DFT results

ScBN₂ (Pmc2₁) by MACE-MPA-0 (machine-learned potential) → highest zone-center phonon frequency of the computed cell 980.0 cm-1
CuAu-ordered Al₀.₅Ga₀.₅As by PBEsol+D3(BJ) → highest zone-center phonon frequency of the computed cell 382.1 cm-1, enthalpy of mixing ΔH_mix from the F4̄3m end members GaAs and AlAs 3.761 meV per atom
Cs2PtCl3F3 (Fmm2) by r²SCAN → highest zone-center phonon frequency of the computed cell 550.1 cm-1
ordered Sc₀.₅Al₀.₅N (P4/mmm) by GGA-PBE → highest zone-center phonon frequency of the computed cell 618.5 cm-1, enthalpy of mixing ΔH_mix from the Fm3̄m end members ScN and AlN 172.7 meV per atom